Simulation summary

At the ωB97M-V//r2SCAN+rVV10 level, H2 adsorbed on methylated amorphous SiO2 (a model of SiOCH), with 2.8 Si-CH3 and 1.4 OH per nm², carrying the product of O-H* + Mo(C6H6)2 → O-Mo(C6H6)(C6H6·H)* (slab cell with a surface area of 1.45 nm²) (remark: not checked against measurements; one patch of a glass that a learned potential made; the slab may have a lower form) shows a molecular adsorption energy, E(surface + molecule) − E(surface) − E(molecule) of -0.08 eV.

At the optB88-vdW//r2SCAN+rVV10 level, HfCl4 adsorbed on a full inhibitor layer of (dimethylamino)trimethylsilane (bound by SiMe3(NMe2) → SiC3H9* + C2H6N*; 1.2 per nm²) on W(110) + (2×1)-O(3-fold hollow) at θ = 1/2 (slab cell with a surface area of 1.70 nm²) (remark: not checked against measurements) shows a molecular adsorption energy, E(surface + molecule) − E(surface) − E(molecule) of -1.58 eV.

At the r2SCAN+rVV10 level, bis(cyclopentadienyl)nickel adsorbed on a full inhibitor layer of aniline (bound by aniline → C6H6N* + ½ H2; 4.5 per nm²) on bare (100) face of TiN (slab cell with a surface area of 1.78 nm²) (remark: not checked against measurements; its electronic state is in doubt) shows a molecular adsorption energy, E(surface + molecule) − E(surface) − E(molecule) of -0.49 eV.

At the HSE06-D3(BJ)//r2SCAN+rVV10 level, tricarbonyl(2,3-dimethylbutadiene)ruthenium adsorbed on monoclinic HfO2(-111) hydroxylated to 2.3 OH/nm² at terminal sites and 2.3 OH/nm² at bridging sites (slab cell with a surface area of 1.31 nm²) (remark: not checked against measurements) shows a molecular adsorption energy, E(surface + molecule) − E(surface) − E(molecule) of -1.12 eV.

At the r2SCAN+rVV10 level, bis(ethylcyclopentadienyl)ruthenium adsorbed on a full inhibitor layer of CF3C2H4SH (bound by CF3C2H4SH → C3H4SF3* + ½ H2; 5.7 per nm²), less one molecule per cell, on clean Ru(0001) surface (slab cell with a surface area of 1.57 nm²) (remark: not checked against measurements; the reference layer relaxed to a lower form) shows a molecular adsorption energy, E(surface + molecule) − E(surface) − E(molecule) of -0.79 eV.

According to optB88-vdW//r2SCAN+rVV10, H2 adsorbed on a full inhibitor layer of butanoic acid (bound by nPrCOOH → C4H7O2* + ½ H2; 6.1 per nm²) on clean Cu(111) surface (slab cell with a surface area of 1.48 nm²) (remark: r2SCAN+rVV10 missed its lab check on layers' densities and losses) has a molecular adsorption energy, E(surface + molecule) − E(surface) − E(molecule) of 0.02 eV.